Simulation summary

According to DFT-r2SCAN, the (51-1) face of monoclinic Mg4Zn12Te15Se (space group Cm, No. 8) has a surface formation energy of 0.33 J/m². At the r2SCAN+rVV10 level, monoclinic Pb(SCN)2 (lead(II) thiocyanate) (space group C2/c, No. 15) shows a crystallographic density Dx of 4.18 g/cm3, a decomposition energy (negative if stable) of 248 meV/atom and a cohesive energy of the solid of 4.84 eV per atom. Measurements on it find a density of 3.82 g/cm³ (monoclinic). According to DFT-r2SCAN, monoclinic KCu2S3 (space group P21/c, No. 14) has a magnetic moment per atom of 0.00 μB/atom. At the DFT-r2SCAN level, the (311) surface of CaIn2O4 (space group Fd-3m) shows a surface formation energy of 1.32 J/m². According to the study of a defect (r2SCAN+rVV10, against HSE06's band edges), substitutional Cl on the Se site (Cl_Se) in tetragonal Ag3InGa2Se6 (space group I-4, No. 82) has an E_f(defect) at EF = (EV + EC)/2 for the most favorable chemical potentials of 0.81 eV. According to r2SCAN+rVV10, for its lowest face, hexagonal Hf5Al3 (space group P63/mcm, No. 193) has a surface energy of 2.11 J/m² and a workfunction ϕ of 4.09 eV. At the DFT-r2SCAN level, monoclinic Cs3Eu4AgMo8O32 (space group C2, No. 5) shows a B0 of 33 GPa. At the r2SCAN+D4 level, rhombohedral Bi3AsTe6 (space group R3m, No. 160) shows a surface tellurium vacancy formation energy of 0.68 eV. At the the study of adsorption in HSE06+D4 (starting from r2SCAN+rVV10's structures) level, the (102) face of tetragonal Al2GeS (space group I-42d, No. 122) (slab: large) shows an energy of adsorption of hydrogen from D4-corrected HSE06 of -0.43 eV. According to the study of doping limits (r2SCAN, against HSE06's band edges), tetragonal ordered Cd0.5Zn0.5O (space group I-42d, No. 122) has a CBM energy minus n-type Fermi-level pinning energy of -2.22 eV and a VBM-referenced Fermi energy at the hole-doping limit of 0.17 eV. At the G₀W₀@r2SCAN level, orthorhombic BaIn2Te2S2 (space group Cccm, No. 66) shows a theoretical Eg (G0W0) of 3.00 eV. At the DFT-HSE06 level, hexagonal CaSn2P2 (space group P63/mmc, No. 194) shows a theoretical Eg^dir of 1.62 eV.